Calculated properties

## Cr3Si-type Ti₃Pt, ε_[111] = +1.5%, uniaxial
LDA results
density of states within about 0.2 eV of the Fermi energy: 1.259 states/eV per atom

## monoclinic CoNiGeSi (P2₁), biaxial ε_∥ = +1%, (001) plane
rev-vdW-DF2 results
density of states within about 0.2 eV of the Fermi energy: 0.493 states/eV per atom

## hexagonal SiPb (P6₃mc), P = 2 GPa
r²SCAN results
density of states within about 0.2 eV of the Fermi energy: 0.033 states/eV per atom

## tetragonal ScCu₂ (I4/mmm), P = 5 GPa
RPBE results
density of states within about 0.2 eV of the Fermi energy: 0.393 states/eV per atom
⟨v_F⟩: 4.975 10⁵ m/s

## Nb4CN3 (P-3m1), -2.4% biaxial strain in the (11-20) plane
r²SCAN results
density of states within about 0.2 eV of the Fermi energy: 0.272 states/eV per atom

## monoclinic HfZrTi₂Si₄ (Pm), +2.25% (010) biaxial strain, out-of-plane dimension fixed
PBEsol results
density of states within about 0.2 eV of the Fermi energy: 0.317 states/eV per atom
E_strained − E_unstrained: 16.25 meV/atom
average in-plane normal stress (+ tensile, − compressive): 7.301 GPa

## tetragonal TiNbCo₆ (P4/mmm), +1.5% (001) biaxial strain, out-of-plane dimension fixed
r²SCAN results
density of states within about 0.2 eV of the Fermi energy: 0.841 states/eV per atom
E_strained − E_unstrained: 7.885 meV/atom
average in-plane normal stress (+ tensile, − compressive): 7.702 GPa

## tetragonal K₂ZrMoO₆ (P4/mmm), P = 6 GPa
PBE results
density of states within about 0.2 eV of the Fermi energy: 0.115 states/eV per atom

## trigonal AgNiAl₃ (P3m1)
revPBE results
density of states within about 0.2 eV of the Fermi energy: 0.201 states/eV per atom

## tetragonal ZrTaCN (P4/mmm), ε_[001] = -0.8%, uniaxial
LDA results
density of states within about 0.2 eV of the Fermi energy: 0.327 states/eV per atom
⟨v_F⟩: 8.764 10⁵ m/s

## monoclinic CuZr (Cm)
PBEsol results
density of states within about 0.2 eV of the Fermi energy: 0.991 states/eV per atom

## cubic MnCoGa₂ (Fm3̄m)
LDA results
density of states within about 0.2 eV of the Fermi energy: 1.514 states/eV per atom
⟨v_F⟩: 1.664 10⁵ m/s
degree of spin polarisation around E_F: -79.77 %
maximum atom-resolved spin moment: 1.185 μ_B